Simulation summary

compound	space group	system	functional	computed electronic band gap [eV]
TiAg3LiSe3S	R3m, no. 160	-	DD-RSH-CAM	2.78
PbZr2GeS6Se2	Cm, no. 8	external pressure of 1.5 GPa	HSE06+D3(BJ)	0.98
Ga4P3N	Cm, no. 8	-	HSE06	0.31
Al2CO	P-4m2, no. 115	ε_biax = +4.5% in the (001) plane, all other strains zero	PBEsol	1.27
PdAu7 intermetallic	Fm-3m, no. 225	-	HISS	0.00
MoTaSi2C4	P3m1, no. 156	external pressure of 4 GPa	PBEsol+SOC	0.00
Hf3In intermetallic	Pm-3n, no. 223	external pressure of 6 GPa	HSE06	0.00
Al3GaN2P2	Pm, no. 6	[001] axis strained uniaxially by +3%	evGW@r²SCAN	1.94